hybrid DFT (HSE06) predicts that O_i in the W(110)/a-HfO2/W(110) stack with 6.2 excess O per nm² (1.3 Å from the electrode's outer plane at interface 1, 8.8×10¹³ per cm²) (remark: one site in one model; includes a wider rearrangement of the stack; not checked against measurements) has a formation energy at the electrode's Fermi level (against O2 molecules) of -3.74 eV.
PBE0-D3(BJ)//ωB97X-D3(BJ) gives gaseous N(OH) (name: hydroxonitrogen) (remark: not checked against measurements; more diffuse functions might bind the anion more; the ion is at best metastable) an adiabatic electron affinity of -0.32 eV and an anion vertical detachment energy of -0.07 eV.
LAK on r2SCAN geometries gives an In atom (neighbours O at 2.04, 2.11, 2.13, 2.15 and 2.18 Å; nearest metal Zn at 2.91 Å; 3.06 Å from the defect) at interstitial H (charge 0; as H on metal; nearest metals Zn at 1.7 Å, Zn at 1.7 Å, Ga at 2.8 Å, In at 3.1 Å and In at 3.2 Å) in a-InGaZnO4 cooled at a rate of 3 × 10¹² K/s (remark: a learned potential made the glass; the structure isn't a minimum in HSE06; this form is never the stable one in HSE06) a net s spin on the atom (in its PAW sphere) of -0.002 electrons, a net p spin on the atom (in its PAW sphere) of -0.003 electrons and a net d spin on the atom (in its PAW sphere) of 0.000 electrons.
r2SCAN + Boltzmann transport with a constant mean free path predicts that ScCu4Sn (F-43m) (r2SCAN structure) (remark: not checked against measurements; the lattice has imaginary phonons at 295 K in one or more functionals) has a transverse orbital magnetoresistance Δρ/ρ (averaged over three axes, with field times mean free path at 100 T nm) of 1.6 %, a transverse orbital magnetoresistance Δρ/ρ (averaged over three axes, with field times mean free path at 1000 T nm) of 32 %, a longitudinal orbital magnetoresistance Δρ/ρ (averaged over three axes, with field times mean free path at 100 T nm) of 0.94 % and a longitudinal orbital magnetoresistance Δρ/ρ (averaged over three axes, with field times mean free path at 1000 T nm) of 14 %.
scalar-relativistic r2SCAN predicts that an isolated Se⁰–Hf⁰ atom pair (lowest electronic state found, classical scattering by the repulsive part of the potential, Se striking Hf at rest, by laboratory energy) (remark: not checked against measurements) has a nuclear stopping cross section (at 144 eV) of 293 eV Å², a nuclear stopping cross section (at 433 eV) of 559 eV Å², a nuclear stopping cross section (at 1442 eV) of 1050 eV Å² and a nuclear stopping cross section (at 4327 eV) of 1760 eV Å².
ωB97M-V//r2SCAN+rVV10 with a CCSD(T) cluster correction predicts that the reaction O-H* + SiMe3(NC4H8) → O-SiMe2(NC4H8)* + CH4 (first ligand exchange) on α-cristobalite SiO2(101) with 4.9 single silanols per nm² (1.63 nm² cell) (remark: r2SCAN+rVV10 missed its lab check on barriers) has an activation barrier (from the adsorbed state) of 2.03 eV, a transition-state energy (relative to the separated reactants) of 1.01 eV and a reverse barrier (from the adsorbed products) of 3.10 eV.
DFT-PBEsol gives W on Al's site paired with one Al vacancy in Al5W (P6322) (remark: the same calculation in r2SCAN missed its lab check on diffusion in compounds; a lower path may exist) a migration barrier (in the basal plane) of 1.88 eV, an activation energy of diffusion, formation plus migration (in the basal plane, stoichiometric crystal at 300 °C) of 4.61 eV, a migration barrier counted from the lowest metastable state on its path (in the basal plane) of 1.36 eV, a migration barrier (along c) of 2.22 eV, an activation energy of diffusion, formation plus migration (along c, stoichiometric crystal at 300 °C) of 4.96 eV and a migration barrier counted from the lowest metastable state on its path (along c) of 1.75 eV.
ωB97M-V/SMD//B3LYP-D4 with no outer waters predicts that aqueous [Ge(C2H3O2)(OH)3(H2O)] (trigonal bipyramidal, singlet, ligand bound by 1 carboxyl O; ligand, in any protonation state: acetate) has a HOMO energy of -10.573 eV, a LUMO energy (may be a diffuse state) of 0.555 eV, a continuum solvation energy of -95.8 kJ/mol and a dipole moment of 4.89 D.